rev-vdW-DF2 gives Co4AgRu5 [P4/mmm] (remark: doubtful: it includes the strain energy of another functional's geometry) a heat of formation of 0.3 eV/atom.
SevenNet-0 (machine-learned potential) gives BeMg3Te4 [P-4m2] a heat of formation of -0.7 eV/atom.
DFT (r2SCAN) gives SrPt3B [P4mm] a heat of formation of -0.7 eV/atom.
MACE-MPA-0 (machine-learned potential) predicts that Lu₂SiSe [R-3m] has a heat of formation of -1.2 eV/atom.
SevenNet-l3i5+D3(BJ) (machine-learned potential) gives In₂PbZrO₆ [R3] a heat of formation of -2.0 eV/atom.
DFT (r2SCAN) gives In₂Al₄Sb₃As₃ [P3m1] a heat of formation of -0.3 eV/atom.
hybrid DFT (HSE06) gives ordered LuTa₀.₅Nb₀.₅N₂O [Pm] a heat of formation of -2.0 eV/atom.
rev-vdW-DF2 predicts that Y₄SeS₂ [R-3m] has a heat of formation of -1.8 eV/atom.
DFT (LDA) gives Cs₃TlF₆ [I4/mmm] a heat of formation of -2.6 eV/atom.
DFT-PBEsol predicts that Ta₂Pd₄Ag₃ [C2/m] has a heat of formation of -0.2 eV/atom.
DFT-PBEsol predicts that Zr₆WPd [I4/mmm] has a heat of formation of -0.1 eV/atom.
DFT (LDA) gives MnN₂Se₂ [P-3m1] (remark: doubtful: it includes the strain energy of another functional's geometry) a heat of formation of -0.2 eV/atom.
hybrid DFT (HSE06) gives CoPt4Ni2Cu [P4mm] (remark: doubtful) a heat of formation of -0.4 eV/atom.
MS1 predicts that Sc3IrO6 [R-3] (remark: doubtful: it includes the strain energy of another functional's geometry) has a heat of formation of -2.9 eV/atom.
AM05 predicts that TaAl₂ [P6₄22] (remark: doubtful: it includes the strain energy of another functional's geometry) has a heat of formation of 0.0 eV/atom.
SCAN predicts that NaCuH₂S₂ [Pm] (remark: doubtful: it includes the strain energy of another functional's geometry) has a heat of formation of -0.5 eV/atom.
SevenNet-0 (machine-learned potential) predicts that Cr7Al [I4/mmm] has a heat of formation of -0.1 eV/atom.
HSE06+D3(BJ) predicts that HfSSe [P2] has a heat of formation of -1.2 eV/atom.
DFT-PBEsol gives Ge₆SSe₄Te [P3m1] a heat of formation of -0.2 eV/atom.
hybrid DFT (HSE06) gives Cs2MoOBr5 [I4mm] (remark: doubtful: it includes the strain energy of another functional's geometry) a heat of formation of -1.5 eV/atom.
SCAN gives KAuH₃ [I4/mmm] (remark: doubtful: it includes the strain energy of another functional's geometry) a heat of formation of -0.3 eV/atom.
DFT (r2SCAN) gives TiZnPt₁₀P₂ [I4/mmm] a heat of formation of -0.6 eV/atom.
MACE-MPA-0 (machine-learned potential) predicts that LiNa₂AgO₂ [I4/mmm] has a heat of formation of -1.2 eV/atom.
SevenNet-l3i5 (machine-learned potential) predicts that PdNiSi2 [P4mm] (remark: doubtful: it relaxed to a cell whose proportions differ from the given one's by over 8%) has a heat of formation of -0.4 eV/atom.
DFT (LDA) predicts that ordered RuRhCuAl₀.₅Ga₀.₅ [P4mm] (remark: doubtful: it includes the strain energy of another functional's geometry) has a heat of formation of -0.2 eV/atom.
DFT-PBEsol predicts that Ag₁₂AuIn₃ [P4/mmm] has a heat of formation of -0.1 eV/atom.
SevenNet-0 (machine-learned potential) gives Hf₅Se₄ [I4/m] a heat of formation of -1.0 eV/atom.
SevenNet-0 (machine-learned potential) gives NiPtCo₆ [P4/nmm] a heat of formation of 0.0 eV/atom.
PET-MAD-S 1.6 (machine-learned potential) predicts that Ga₃Al₄P₆As [R3m] has a heat of formation of -0.6 eV/atom.
RPA@r2SCAN predicts that Ti₃B₂O [C2/m] has a heat of formation of -1.3 eV/atom.
DFT (r2SCAN) predicts that Y₃TaO₇ [Cmcm] has a heat of formation of -3.8 eV/atom.
r2SCAN+rVV10 predicts that Co₃RuNi₄Si₄ [Cm] (remark: doubtful: it includes the strain energy of another functional's geometry) has a heat of formation of -0.5 eV/atom.